magnesium cadmium selenide Mg₂CdSe₃ (P-3m1, No. 164), (10-13) facet / r2SCAN / surface energy: 0.46 J/m^2
intermetallic Au₂HfAl (Fm-3m, No. 225), (211) facet / PBEsol / surface energy: 1.47 J/m^2
wurtzite-derived Zn₃MoN₄, (010) facet / r2SCAN / surface energy: 0.97 J/m^2
spinel ZnFe2O4 (Fd-3m), (311) surface / r2SCAN+U (remark: may be polar) / surface energy: 1.39 J/m^2
Hf2TaSi2 (P4/mbm), (221) surface / r2SCAN / surface energy: 2.45 J/m^2
WMo2C2O2 (R-3m), (01-15) surface / r2SCAN / surface energy: 3.04 J/m^2
SO₂F₂ (Fmm2, No. 42), (113) facet / r2SCAN+rVV10 / surface energy: 0.18 J/m^2
zinc platinum oxide Zn₆PtO₈ (Fm-3m, No. 225), (311) facet / r2SCAN (remark: may be polar) / surface energy: 1.37 J/m^2
KLa4InTe4 (P2/m), (113) surface / r2SCAN+rVV10 / surface energy: 0.55 J/m^2
Cd₃Si₂I₆F₈ (P-3, No. 147), (01-13) facet / r2SCAN / surface energy: 0.06 J/m^2
Sr₂SnGeO₆ (I4/m, No. 87), (001) facet / r2SCAN / surface energy: 1.27 J/m^2
ordered Ga₀.₂₅Al₀.₇₅N (Cm, No. 8), (010) facet / r2SCAN / surface energy: 2.37 J/m^2
CuAl2PN4 (I-4), (101) surface / r2SCAN / surface energy: 2.29 J/m^2
ReSi₃P₃ (R3m, No. 160), (0001) facet / r2SCAN / surface energy: 0.04 J/m^2
KHg₄Ga₅Se₆S₆ (P1, No. 1), (011) facet / r2SCAN / surface energy: 0.36 J/m^2
WC-type MoN (P-6m2, No. 187), (10-10) facet / r2SCAN / surface energy: 1.72 J/m^2
Ga₂Ge₂S₅ (Pna2₁, No. 33), (010) facet / r2SCAN / surface energy: 0.35 J/m^2
neodymium scandium hafnium nitride NdSc₇Hf₈N₁₆ (R-3m, No. 166), (10-14) facet / r2SCAN / surface energy: 1.49 J/m^2
thorium ruthenium boride ThRu₂B₂ (Fddd, No. 70), (111) facet / r2SCAN / surface energy: 1.93 J/m^2
Hf2V3N5 (C2/m), (103) surface / r2SCAN / surface energy: 1.63 J/m^2
Sr2CuO2(O2) (P-1), (001) surface / r2SCAN+U+rVV10 / surface energy: 0.53 J/m^2
Ba₁₆TiOsW₆O₄₀ (P1, No. 1), (11-3) facet / r2SCAN (remark: may be polar) / surface energy: 0.64 J/m^2
Ge₂Nb₉S₆ (P-62m, No. 189), (21-30) facet / r2SCAN / surface energy: 1.17 J/m^2
intermetallic Ta₃WNi₂ (Fmm2, No. 42), (131) facet, spin polarization neglected / r2SCAN / surface energy: 2.90 J/m^2